We ran HSE06-D3(BJ)//r²SCAN+rVV10 on the reaction O-H* + SiHCl3 → O-SiHCl2* + HCl on amorphous SiO2 dried to 1.4 free OH per nm², with strained Si atoms exposed (1.45 nm² periodic slab model) (remark: r2SCAN+rVV10 missed its lab check on barriers; a higher saddle may lie on the way; one patch of a glass that a learned potential made; the slab has a lower form) and found that its activation barrier relative to the adsorbed state is 0.94 eV and its apparent barrier (transition state vs. separated reactants) is 0.22 eV. We ran rev-vdW-DF2//r²SCAN+rVV10 on the etch step (*Ge)2(*SiH)SiH + H2O2(g) → (*Ge)2SiH(OH) + *SiH(OH) (H2O2 breaking the Si-Si dimer bond; Ge in place of two of the site's Si neighbours) on (2×1)-reconstructed Si(100) carrying one H on every dimer atom (in-plane supercell area: 1.18 nm2) (remark: r2SCAN+rVV10 missed its lab check on barriers; a higher saddle may lie on the way; a lower path may exist; its electronic state is in doubt; other bonds change too; the etchant has already bound at the start; the saddle may be that of another motion) and found that its energy barrier referenced to an intermediate is 1.70 eV and its energy of the transition state relative to the isolated reactants is 0.47 eV.